First-principles data

DFT (PBEsol) gives CsCl-type CaCd a density of electronic states g(E) within roughly 0.4 eV on either side of the Fermi level of 0.661 states/eV per atom.

r²SCAN+rVV10 predicts that RuCu$_9$Al$_2$ [P-3m1, trigonal] (under 10 GPa pressure) has a density of electronic states g(E) within roughly 0.4 eV on either side of the Fermi level of 0.435 states/eV per atom.

DFT (PBE) predicts that W$_3$VS$_8$ [Pmm2, orthorhombic] ([001]–[100] shear strain: +3.6%) has a density of electronic states g(E) within roughly 0.4 eV on either side of the Fermi level of 0.235 states/eV per atom.

PBE+D3 gives GaB12C2 [R-3m] (+2.4% uniaxial strain along [0001]) (remark: doubtful: the average over energy may be far from the value at the Fermi level itself, and can even change the other way) a density of electronic states g(E) within roughly 0.4 eV on either side of the Fermi level of 0.128 states/eV per atom.

DFT (PBEsol) predicts that Zr2Mo2C3Si [P63mc] (-2% uniaxial strain along [0001]) has a density of electronic states g(E) within roughly 0.4 eV on either side of the Fermi level of 0.358 states/eV per atom, a strain-induced change in total energy of 4.599 meV atom⁻¹ and a uniaxial normal stress (compression negative) of -5.687 GPa.

AM05 predicts that HfMn3Fe3SiGe5 [P2] (+1.6% biaxial strain in the (100) plane) has a density of electronic states g(E) within roughly 0.4 eV on either side of the Fermi level of 0.714 states/eV per atom, a spin polarization near E$_F$ of -22.38 % and a maximum atom-resolved spin moment of 1.817 Bohr magnetons.

DFT (PBEsol) gives HfZr$_2$Nb$_2$O$_{10}$ [R-3m, rhombohedral] (+2% isotropic strain within the (0001) plane) (remark: doubtful) a density of electronic states g(E) within roughly 0.4 eV on either side of the Fermi level of 0.513 states/eV per atom.

r2SCAN meta-GGA gives Al$_8$C$_3$Sn$_3$ [C2/m, monoclinic] (under 7.5 GPa pressure) a density of electronic states g(E) within roughly 0.4 eV on either side of the Fermi level of 0.229 states/eV per atom.

r2SCAN meta-GGA predicts that W$_3$NbS$_8$ [P-6m2, hexagonal] has a density of electronic states g(E) within roughly 0.4 eV on either side of the Fermi level of 0.182 states/eV per atom.

r2SCAN meta-GGA predicts that Co3PtPd8Ni4 [R3m] (at 16 GPa) has a density of electronic states g(E) within roughly 0.4 eV on either side of the Fermi level of 0.976 states/eV per atom, a spin polarization near E$_F$ of -56.63 % and a maximum atom-resolved spin moment of 2.131 Bohr magnetons.

r2SCAN meta-GGA predicts that TiSnSe$_4$ [Pmc2$_1$, orthorhombic] has a density of electronic states g(E) within roughly 0.4 eV on either side of the Fermi level of 0.299 states/eV per atom.

GFN1-xTB (tight binding) gives TaNbW$_2$Se$_8$ [Pmm2, orthorhombic] (+0.8% isotropic strain within the (010) plane) a density of electronic states g(E) within roughly 0.4 eV on either side of the Fermi level of 0.461 states/eV per atom, a strain-induced change in total energy of 1.215 meV atom⁻¹ and a mean biaxial stress (tension positive) of 1.318 GPa.

DFT (PBEsol) gives Cs3Ti2CrF12 [Amm2] a density of electronic states g(E) within roughly 0.4 eV on either side of the Fermi level of 0.308 states/eV per atom, a spin polarization near E$_F$ of 96.25 % and a maximum atom-resolved spin moment of 2.552 Bohr magnetons.

SCAN predicts that Ta3CN2 [Pmm2] (-2.4% uniaxial strain along [100]) has a density of electronic states g(E) within roughly 0.4 eV on either side of the Fermi level of 0.223 states/eV per atom, a strain-induced change in total energy of 14.56 meV atom⁻¹ and a uniaxial normal stress (compression negative) of -16.56 GPa.

PBE+D3(BJ) predicts that ordered HfS0.5Se0.5Te [Cm, No. 8] ((100) in-plane biaxial strain of -2%) has a density of electronic states g(E) within roughly 0.4 eV on either side of the Fermi level of 0.240 states/eV per atom, a strain-induced change in total energy of 7.135 meV atom⁻¹ and a mean biaxial stress (tension positive) of -2.183 GPa.

revPBE gives ordered W$_{0.25}$Mo$_{0.75}$O$_2$ [Cmmm, orthorhombic] a density of electronic states g(E) within roughly 0.4 eV on either side of the Fermi level of 0.325 states/eV per atom.

r²SCAN+rVV10 gives Hf2WVO8 [Cmmm] (+2% biaxial strain in the (100) plane) a density of electronic states g(E) within roughly 0.4 eV on either side of the Fermi level of 0.318 states/eV per atom, a spin polarization near E$_F$ of 69.48 % and a maximum atom-resolved spin moment of 2.390 Bohr magnetons.

DFT (PBE) gives In [Im-3m, cubic] (under 1 GPa pressure) a density of electronic states g(E) within roughly 0.4 eV on either side of the Fermi level of 0.472 states/eV per atom and an enthalpy relative to the Pm-3m phase of -91.79 meV atom⁻¹.

WC predicts that ordered Nb$_{0.75}$Ta$_{0.25}$O$_2$ [C222, orthorhombic] has a density of electronic states g(E) within roughly 0.4 eV on either side of the Fermi level of 0.206 states/eV per atom.

DFT (PBEsol) gives ZrWAlC [P3m1, trigonal] (ordered P3m1 structure with 33% unlike-atom pairs) a density of electronic states g(E) within roughly 0.4 eV on either side of the Fermi level of 0.450 states/eV per atom and a relative energy vs. P-6m2 ordering of -18.55 meV atom⁻¹.

DFT (PBE) gives MoReS$_4$ [P-3m1, trigonal] a density of electronic states g(E) within roughly 0.4 eV on either side of the Fermi level of 0.452 states/eV per atom.

DFT (PBEsol) gives HfZr$_2$N$_3$ [C2/m, monoclinic] ([100]–[010] shear strain: +4.5%) a density of electronic states g(E) within roughly 0.4 eV on either side of the Fermi level of 0.311 states/eV per atom, a strain-induced change in total energy of 12.24 meV atom⁻¹ and a shear stress τ of 7.317 GPa.

DFT (PBEsol) predicts that Pb3CdTe4 [I4/mmm] has a density of electronic states g(E) within roughly 0.4 eV on either side of the Fermi level of 0.261 states/eV per atom and a relative energy vs. Imma ordering of 3.809 meV atom⁻¹.

WC predicts that LaSi2 [P4132] has a density of electronic states g(E) within roughly 0.4 eV on either side of the Fermi level of 0.696 states/eV per atom.

DFT (PBEsol) gives Co$_2$Ni$_2$SiGe [Pm, monoclinic] (-0.75% uniaxial deformation along [001]) a density of electronic states g(E) within roughly 0.4 eV on either side of the Fermi level of 0.746 states/eV per atom, a strain-induced change in total energy of 0.430 meV atom⁻¹ and a uniaxial normal stress (compression negative) of -1.784 GPa.

r2SCAN meta-GGA predicts that CoNi3Si8 [Pm-3m] (remark: doubtful) has a density of electronic states g(E) within roughly 0.4 eV on either side of the Fermi level of 0.155 states/eV per atom.

optB88-vdW predicts that WMoN2 [Cc] (+1.5% biaxial strain in the (010) plane) has a density of electronic states g(E) within roughly 0.4 eV on either side of the Fermi level of 0.361 states/eV per atom.

r2SCAN meta-GGA gives WHf$_2$SiO$_8$ [P3m1, trigonal] a density of electronic states g(E) within roughly 0.4 eV on either side of the Fermi level of 0.368 states/eV per atom.

DFT (PBEsol) predicts that CuCrTiS$_4$ [Imma, orthorhombic] has a density of electronic states g(E) within roughly 0.4 eV on either side of the Fermi level of 0.322 states/eV per atom, a spin polarization near E$_F$ of 30.52 % and a maximum atom-resolved spin moment of 2.660 Bohr magnetons.

DFT-LDA gives PtAg$_6$CuAl$_8$ [Pmmm, orthorhombic] (at the lattice parameters of PtNi$_6$CuAl$_8$) a density of electronic states g(E) within roughly 0.4 eV on either side of the Fermi level of 0.173 states/eV per atom.

DFT-LDA gives LaRu$_4$P$_{12}$ [Im-3, cubic] a density of electronic states g(E) within roughly 0.4 eV on either side of the Fermi level of 0.175 states/eV per atom.

DFT (PBEsol) gives Ti$_3$Ta$_3$C$_4$Si$_2$ [P3m1, trigonal] a density of electronic states g(E) within roughly 0.4 eV on either side of the Fermi level of 0.379 states/eV per atom.